Calculated properties

monoclinic Ba3Sr2ZnO6 (No. 5)
functional: DFT (PBEsol)
effective mass of electrons: 0.34 m0

tetragonal Tl3SeO4F (No. 140)
functional: DFT (PBEsol)
remark: doubtful: two programs disagree under PBEsol
effective mass of electrons: 0.52 m0